Simulation summary

According to r²SCAN+rVV10, the reaction AsH3(g) + Cl* → AsH2* + HCl(g) (exchange with a surface group; the two bonds swap partners) at a surface Ge atom on Cl-terminated Ge(111) (1.25 nm² surface cell) has an As-Ge bond length of the newly formed bond in the product of 2.44 angstrom.